Calculated properties

SiO2 (space group Cm), neutral O vacancy defect (Vac_O) (site 13 of 14), O-rich limit, 36-atom supercell | SevenNet-l3i5+D3(BJ) (machine-learned potential) | formation energy 5.5 eV
wurtzite ZnSe (space group P6_3mc), neutral Se vacancy defect (Vac_Se), Se-rich limit, 36-atom supercell | PBE+D3 (remark: doubtful: it includes the strain energy of another functional's geometry) | formation energy 3.8 eV
Cd2Hg2Se3Te (space group Pm), neutral Hg vacancy defect (Vac_Hg) (next to 3 Se and 1 Te), 32-atom supercell, elemental reference states | PBE+D4 (remark: doubtful: it includes the strain energy of another functional's geometry) | formation energy 1.4 eV
alpha-GaF3, neutral interstitial Cu atom (Cu_i), F-rich limit, 32-atom supercell | SevenNet-0 (machine-learned potential) | formation energy 2.6 eV
Sn3GeO8 (space group Pmmm), neutral O vacancy defect (Vac_O) (site 4 of 4), 24-atom supercell, elemental reference states | SevenNet-l3i5+D3(BJ) (machine-learned potential) | formation energy 4.3 eV
Hf2Zr3TiN6 (space group P3m1), neutral Hf vacancy defect (Vac_Hf) (site 2 of 2), 48-atom supercell, elemental reference states | GGA-PBEsol (remark: doubtful) | formation energy 3.4 eV
moissanite-6H (SiC), neutral C-on-Si antisite defect (C_Si) (site 1 of 3), C-rich limit, 48-atom supercell | PET-OMat-S+D3(BJ) (machine-learned potential) | formation energy 3.1 eV
WC-type NbN (space group P-6m2), neutral Nb vacancy, 36-atom cell, N-rich | PET-MAD-S 1.6 (machine-learned potential) | formation energy 0.1 eV
MoAlB MAB phase, neutral Al-on-B antisite defect (Al_B), 30-atom supercell, elemental reference states | GGA-PBE (remark: doubtful: it includes the strain energy of another functional's geometry) | formation energy 2.9 eV
WFe2B3 (space group Amm2), neutral W vacancy, 36-atom cell, from the pure elements | GGA-PBE | formation energy 1.6 eV
HfCo2 (space group Fd-3m), neutral Co-on-Hf antisite defect (Co_Hf), Hf-rich limit, 24-atom supercell | BLYP (remark: doubtful: it includes the strain energy of another functional's geometry) | formation energy 0.9 eV
Si2GeN4 (space group P2_1/m), neutral Si vacancy defect (Vac_Si) (site 2 of 2), 28-atom supercell, elemental reference states | r²SCAN | formation energy 11.9 eV
Hf2TiN3 (space group P-3m1), neutral N vacancy defect (Vac_N) (site 1 of 4), 48-atom supercell, elemental reference states | PET-MAD-S 1.6 (machine-learned potential) | formation energy 2.8 eV
PtCu3 (space group Pm-3m), neutral Cu vacancy, 32-atom cell, Cu-rich | GGA-PBEsol | formation energy 1.5 eV
HfZrTiN3 (space group P3m1), neutral Ti-on-Hf antisite defect (Ti_Hf), 24-atom supercell, elemental reference states | DFT-LDA (remark: doubtful: it includes the strain energy of another functional's geometry) | formation energy 0.5 eV
PtPd4 (space group R-3m), neutral Pd vacancy defect (Vac_Pd) (next to 12 Pd), Pd-rich limit, 35-atom supercell | GGA-PBEsol | formation energy 1.4 eV
theta-Al2Cu (space group I4/mcm), neutral Cu-on-Al antisite, 24-atom cell, Al-rich | GGA-PBE | formation energy 0.9 eV
pyrite-type OsSe2, neutral Os vacancy defect (Vac_Os), Os-rich limit, 24-atom supercell | GGA-PBEsol | formation energy 1.8 eV
HfTiNbN3 (space group Imm2), neutral Hf vacancy, 30-atom cell, from the pure elements | GGA-PBEsol (remark: doubtful) | formation energy 2.7 eV
Sn3STe2 (space group P-3m1), neutral Sn vacancy defect (Vac_Sn) (next to 3 S and 3 Te), 24-atom supercell, elemental reference states | GGA-PBE (remark: doubtful) | formation energy 0.5 eV
spinel Si3N4, neutral N vacancy defect (Vac_N), Si-rich limit, 28-atom supercell | PET-OMat-S (machine-learned potential) | formation energy 2.3 eV
Sr3GaP3 (space group Cmce), neutral Sr vacancy defect (Vac_Sr) (7-fold site), 28-atom supercell, elemental reference states | PBE+D3(BJ) (remark: doubtful: it includes the strain energy of another functional's geometry) | formation energy 4.7 eV
SnSi3CGe3 (space group R3m), neutral Ge vacancy defect (Vac_Ge) (site 3 of 3), 32-atom supercell, elemental reference states | GGA-PBEsol (remark: doubtful: it includes the strain energy of another functional's geometry) | formation energy 2.9 eV
ZrTiSi4 (space group Amm2), neutral Zr vacancy defect (Vac_Zr), 30-atom supercell, elemental reference states | r²SCAN | formation energy 3.9 eV
HfZrO4 (space group P-4m2), neutral Zr-on-Hf antisite, 24-atom cell, from the pure elements | MACE-MPA-0 (machine-learned potential) | formation energy 0.6 eV
scheelite ZrGeO4, neutral O vacancy defect (Vac_O), 24-atom supercell, elemental reference states | GGA-PBEsol (remark: doubtful) | formation energy 4.0 eV
TiSi4C5 (space group R3m), neutral interstitial C (C_i), 40-atom supercell, elemental reference states | PET-MAD-S 1.6 (machine-learned potential) | formation energy 2.1 eV
Cu2O (space group Pn-3m), neutral Cu vacancy, 48-atom cell, O-rich | PBE+D3 (remark: doubtful: it includes the strain energy of another functional's geometry) | formation energy 0.0 eV
AlBN2 (space group P3m1), neutral B-on-Al antisite defect (B_Al), 36-atom supercell, elemental reference states | MACE-MPA-0 (machine-learned potential) | formation energy 0.2 eV
HfSiC2 (space group R3m), neutral Si-on-Hf antisite defect (Si_Hf), 28-atom supercell, elemental reference states | GGA-PBEsol | formation energy 0.0 eV
CoFe (space group P4/mmm), neutral Fe-on-Co antisite defect (Fe_Co), 32-atom supercell at -3.6% equibiaxial strain parallel to (001), Co-rich growth conditions | PET-OMat-S (machine-learned potential) | formation energy 0.1 eV
PtCu4 (space group R-3m), neutral Pt vacancy defect (Vac_Pt), Cu-rich limit, 35-atom supercell | WC (remark: doubtful: it includes the strain energy of another functional's geometry) | formation energy 1.1 eV